DFT results

1. CsNbF6 (cesium hexafluoroniobate(V)) (space group R-3): r2SCAN+rVV10 calculated density 4.12 g/cc, cohesive energy 5.06 eV atom⁻¹
2. YbRh2P2 (space group I4/mmm): PBEsol minimum eigenvalue of the electron-phonon resistivity tensor ρe-ph at 300 K 11.44 μΩ-cm, ratio of the largest to the smallest principal resistivity 2.65, ρ(300 K) for 8 nm × 8 nm wire 21.3 μΩ-cm
3. zinc-blende boron monophosphide (space group F-43m): DD-RSH-CAM calculated difference between the lowest direct and fundamental band gaps (E_dir − Eg) in DD-RSH-CAM 2.44 eV
4. BaBr2F (space group C2/c): HSE06 calculated band gap Eg 3.26 eV